Simulation summary

## Ta2NbVO10 (Pm), under biaxial strain of +2% in the (100) plane, other dimensions fixed
DFT (PBE) results
hole effective mass m_h* harmonically averaged over directions: 3.152 m₀
E(ε) − E(0): 14.18 meV/atom
mean in-plane normal stress in the tension-positive convention: 8.246 GPa

## Mg3SSe2 (P-6m2)
DFT (PBE) results
hole effective mass m_h* harmonically averaged over directions: 0.574 m₀

## La2NiAlO6 (C2/m)
DFT (PBE) results
remark: doubtful: the gap is so narrow that the bands may be inverted
hole effective mass m_h* harmonically averaged over directions: 2.312 m₀

## TiSi3O8 (Fmm2)
DFT (PBEsol) results
hole effective mass m_h* harmonically averaged over directions: 1.596 m₀

## GeSiN2O (Cm), uniaxially strained by -2% along [100]
PBE+D3 results
remark: doubtful
hole effective mass m_h* harmonically averaged over directions: 3.152 m₀

## ordered Ga0.5Al1.5O3 (R3)
DFT-LDA results
hole effective mass m_h* harmonically averaged over directions: 1.727 m₀

## InS, freestanding sheet, +1.5% in-plane uniaxial strain perpendicular to the shortest lattice vector
TPSS results
remark: doubtful
hole effective mass m_h* harmonically averaged over directions: 3.361 m₀

## LuGa2AlO6 (R3), same cell size and shape as ScGa2AlO6
DFT (PBE) results
remark: doubtful
hole effective mass m_h* harmonically averaged over directions: 2.371 m₀

## Ga4N3Cl3, freestanding sheet, uniaxial Δa/a_0 = -2%, with a the shortest lattice vector
DFT-LDA results
hole effective mass m_h* harmonically averaged over directions: 2.042 m₀
E(ε) − E(0): 4.704 meV/atom
in-plane uniaxial stress (+ tensile, − compressive): -2.858 N/m

## GaAlPAs (P3m1), (0001) plane strained biaxially by +0.5%
GLLB-SC results
hole effective mass m_h* harmonically averaged over directions: 0.248 m₀

## CdZn3S2Se2 (P3m1), (0001) plane strained biaxially by -1.2%
DFT (PBE) results
hole effective mass m_h* harmonically averaged over directions: 0.333 m₀
E(ε) − E(0): 2.614 meV/atom
mean in-plane normal stress in the tension-positive convention: -1.369 GPa

## BaCaMgTeO6 (F-43m)
PBE+D3(BJ) results
hole effective mass m_h* harmonically averaged over directions: 1.120 m₀

## Sc2AlN3 (Immm), (001) plane strained biaxially by -0.5%
DFT (PBEsol) results
hole effective mass m_h* harmonically averaged over directions: 0.390 m₀
E(ε) − E(0): 0.814 meV/atom
mean in-plane normal stress in the tension-positive convention: -2.580 GPa

## RbKMnF4 (I4mm), (100) plane strained biaxially by -1.5%
DFT (PBE) results
hole effective mass m_h* harmonically averaged over directions: 1.252 m₀
largest single-site spin moment (m_max): 4.460 μ_B
E(ε) − E(0): 2.425 meV/atom
mean in-plane normal stress in the tension-positive convention: -1.311 GPa

## BaSrHfSnO6 (P4/n)
LAK results
remark: doubtful
hole effective mass m_h* harmonically averaged over directions: 1.463 m₀

## YTlBr4 (Cmmm)
DFT-LDA results
hole effective mass m_h* harmonically averaged over directions: 0.529 m₀

## ordered Mg1.5Zn1.5P2 (P-43m)
DFT (PBE) results
hole effective mass m_h* harmonically averaged over directions: 0.241 m₀

## CsCl-type CsBr
DFT (PBEsol) results
remark: doubtful
hole effective mass m_h* harmonically averaged over directions: 1.029 m₀

## HfZrTi2O8 (C222)
GLLB-SC results
remark: doubtful
hole effective mass m_h* harmonically averaged over directions: 3.369 m₀

## YSc2In2N5 (Imm2)
DFT (r2SCAN) results
remark: doubtful
hole effective mass m_h* harmonically averaged over directions: 0.443 m₀

## ScInN2 (Pmn21), +1.6% uniaxial strain along [001]
DFT-LDA results
hole effective mass m_h* harmonically averaged over directions: 1.028 m₀
E(ε) − E(0): 0.895 meV/atom
uniaxial stress σ (positive in tension): 1.282 GPa

## AlB5As6 (P-62m)
PBE+D3 results
remark: doubtful
hole effective mass m_h* harmonically averaged over directions: 0.335 m₀

## Cs2SnGeBr6 (P4/m)
DFT-LDA results
remark: doubtful: the gap is so narrow that the bands may be inverted
hole effective mass m_h* harmonically averaged over directions: 0.032 m₀

## ordered Sn0.75Si0.25C (P-43m)
RPBE results
hole effective mass m_h* harmonically averaged over directions: 0.506 m₀